At the r2SCAN meta-GGA level, an O atom (bonded to 1 Ga and 2 Zn; 3.14 Å from the defect) at interstitial H (charge +1; as a hydroxyl; nearest metals Zn at 2.5 Å, In at 2.6 Å, Zn at 2.6 Å, Ga at 2.7 Å and Zn at 2.9 Å) in underdense amorphous InGaZnO4 of density 5.53 g/cm³ (remark: not checked against measurements; a learned potential made the glass; the structure isn't a minimum in HSE06; includes a lasting rearrangement of the glass; without the cell's charged background, about 0.2 eV higher per unit of positive charge; with the core hole its sign may differ) shows an initial-state chemical shift of the O 1s binding energy from its mean in the defect-free film of 0.02 eV and an O 1s BE shift (initial state only, same atom, defective minus pristine) of 0.20 eV.
At the HSE06 ΔSCF on r²SCAN+rVV10 geometries level, a surface Si atom (bonded to 3 O, and to C of the adsorbate; 1.3 Å below the adsorbate-free surface's top heavy atom) beside reacted CF2 (inserted into a surface Si-O bond) on surface of dried amorphous SiO2, with exposed Si atoms under strain and 1.4 free OH per square nanometre (surface concentration Γ = 0.69 nm⁻²) (remark: its lab check passed, but had no case like this; one small patch, and a learned potential made the glass; the surface is metastable, as it has a lower form; other products may be lower) shows a binding energy Eb of the silicon 2p3/2 level with respect to the vacuum level of the surface without adsorbates (calibrated to one measured line) of 108.93 eV and a ΔBE(Si 2p3/2) vs. the substrate peak of 0.08 eV.
At the r2SCAN meta-GGA level, Y solute atom at an Mo lattice site, coherent TB on (112), in Mo in Im-3m, No. 229 (remark: not checked against measurements) shows an E_seg at the site nearest the fault plane, negative for binding of -0.199 eV and a ΔE_seg (most favorable site near the fault, negative = segregation favored) of -0.227 eV.
At the r²SCAN+rVV10 level, a Cl atom (bonded to Al; accepting an H bond from O; one of 3 alike) of intact adsorbed AlCl3 on OH-covered 4H-SiC (0001) face (one OH per topmost silicon atom) (surface concentration Γ = 1.02 nm⁻²) (remark: an idealized termination) shows a Cl-Al bond distance of 2.23 angstrom, a H···acceptor distance of the hydrogen bond accepted from O of 2.01 angstrom and a height above the topmost non-hydrogen atom of the adsorbate-free surface of 2.3 angstrom.
According to r²SCAN+rVV10, tetrakis(ethylmethylamido)hafnium adsorbed on a full inhibitor layer of butanethiol (bound by BuSH + OH* → C4H9S* + H2O; 3.3 per nm²), less one molecule per cell, on amorphous HfO2 with 6.7 OH per nm² (1.19 nm² cell) (remark: not checked against measurements; one patch of a glass that a learned potential made) has a molecular adsorption energy, E(surface + molecule) − E(surface) − E(molecule) of -1.14 eV.
At the transition-state theory on ωB97M-V//r²SCAN+rVV10 with a CCSD(T) cluster correction level, the reaction Cl* + H* → HCl(g) (recombinative desorption) with one atom from each of two neighbouring top atoms that aren't dimerised (SiH-Cl and SiH-H) on otherwise H-covered 2×1 Si(001) under an in-plane strain of +3.0% (2.51 nm² supercell) (remark: r2SCAN+rVV10 missed its lab check on barriers; a lower path may exist) shows a log₁₀ of the first-order rate constant for barrier crossing at 400 °C, in s⁻¹ of -4.8, a log₁₀ of the first-order rate constant for barrier crossing at 600 °C, in s⁻¹ of -0.8, a log₁₀ of the first-order rate constant for barrier crossing at 800 °C, in s⁻¹ of 1.8 and a log₁₀ of the first-order rate constant for barrier crossing at 1000 °C, in s⁻¹ of 3.6.
According to rev-vdW-DF2, the reaction Ru(PhEt)(chd)* → Ru(chd)* + PhEt* on Ru(0001) precovered with 10.1 H per nm² (1.59 nm² cell, PhEt: ethylbenzene, chd: 1,3-cyclohexadiene) (remark: this method missed its lab check on clean surfaces' barriers; the search may have missed a lower arrangement of the layer; the path may rise further; only an estimate, as no saddle converged) has an energy barrier for the surface reaction from the adsorbed initial state of 1.36 eV.
According to ωB97M-V//ωB97X-D3(BJ), the gas-phase dissociation Ir(hfac)(CO)2⁻ → Ir(hfac)(CO)⁻ + CO (hfac: hexafluoroacetylacetonato) (remark: not checked against measurements) has a 0 K dissociation energy of 2.44 eV.